compound & symmetry & system & theory & result \\
\hline
Fe-Co-Al-Ga compound Fe2CoAl2Ga2 & Fmmm & -1.5% (001) biaxial strain & r2SCAN & first-shell Fe bond distance (max.) 2.447 angstrom; strain component in the direction normal to (001) 0.871 % \\
Ti-Mo-Fe compound Ti5MoFe6 & Immm & +3.6% [100] uniaxial strain & PBEsol & first-shell Fe bond distance (max.) 2.589 angstrom; average transverse strain -1.111 % \\